## BiSbTe3 (R3m), nanosheet, 2 layers thick
r2SCAN+D4 results
remark: doubtful
electron affinity: 4.34 eV

## ordered Mg0.2Zn0.8S (R3m), (11-20)-oriented surface, thickness t = 5.8 Å
LDA+U results
electron affinity: 3.70 eV